crystal & space group & system & experimental value & functional & calculated band gap [eV] \\
\hline
Ru2CaBa3S9 & #164 & - & - & HSE06 & 0.00 \\
AlGeP & #156 & - & - & B1WC & 1.38 \\
β-BBO (BBO) & - & +2% [0001] uniaxial strain, lateral dimensions fixed & unstrained BaB2O4 (β, R3c): band gap = 6.2 eV & TASK & 7.46 \\
ScRh4Ga3 & R-3m & - & - & HISS & 0.00 \\
Ga6NP4As & #156 & - & - & MS2 & 0.00 \\
C10H8Cl2CuI2N2 & #2 & +1.5% [100] uniaxial strain & - & HSEsol & 2.88 \\
VNb7 & P4/mmm & - & - & HSE12 & 0.00 \\
Cr4Mg & I4/m & - & - & HSEsol+SOC & 0.00 \\